- Mg₃Hg₃Se₅Te in P3m1: HSE06 hybrid DFT volume 28.9 Å³ per atom
- AgPt in P4/mmm, SL with (m, n) = (1, 1): DFT (PBEsol) volume 15.7 Å³ per atom
- ZrTe₂ in P2₁/m: r2SCAN meta-GGA volume 29.7 Å³ per atom
- Rb₂NaIrF₆ in Fm3̄m: DFT (PBEsol) volume 15.5 Å³ per atom
- LaCuP in P6₃/mmc: WC volume 19.4 Å³ per atom
- Al₃Co₂ in P3̄m1: optB88-vdW volume 13.6 Å³ per atom
- CsHS in P2₁/m: DFT-LDA volume 27.1 Å³ per atom
- PdAu₂InSb in P3m1: HISS (remark: doubtful: it relaxed to a cell whose proportions differ from the given one's by over 8%) volume 20.6 Å³ per atom